Computed values

Formula; Symmetry; Case; Method; Remark; Electron work function [eV]; measured
MnCoGe(010); #62; 3.7 Å thick film; DFT (r2SCAN); -; 4.16; -
Nb3Pd(010); #65; 4.4 Å thick film; HSE12s; -; 4.28; -
Sr2PdCuAs2(11-20); #187; 6.3 Å thick film; DFT (PBEsol); -; 3.73; -
Ta3Mo8; C2/m; (110) surface, 8.3 Å film; SG4; -; 3.97; -
half-Heusler LuPtSb(110); -; 13.7 Å thick film; HLE17; -; 4.00; -
Ta2Fe3Co; -; thin (10-10)-oriented layer, about 12 Å thick, orientation given in the ordered crystal's axes, with manganese in place of the outermost iron; DFT (PBEsol); -; 4.37; -
NiCu2Al2; -; thin (0001)-oriented layer, about 10 Å thick, orientation given in the ordered crystal's axes, with manganese in place of the outermost aluminum; DFT (LDA); -; 4.62; -
SrRuGe3(100); #107; 13.3 Å thick film; DFT (PBEsol); -; 3.85; -
Ba2P(001); #227; 16.4 Å thick film; DFT (r2SCAN); -; 2.24; -
Ti2PS2; R-3m; sheet, 1 layer; HISS; -; 5.70; -
Ta5Mo(100); #12; 4.9 Å thick film; hybrid DFT (HSE06); doubtful; 3.67; -
Mn(111); #223; 5.4 Å thick film; DFT (PBEsol); doubtful; 3.84; Mn (bcc): work function 4.1 eV